crystal, space group, theory, remark, formation energy referenced to the F-43m phases of Li2AgBi and Li2AgSb [meV atom⁻¹]
Bi3Ag4Li8Sb, P-43m, AM05, doubtful: it includes the strain energy of another functional's geometry, 1.645
BiAg4Li8Sb3, P-43m, GGA-PBE, doubtful: it includes the strain energy of another functional's geometry, 1.277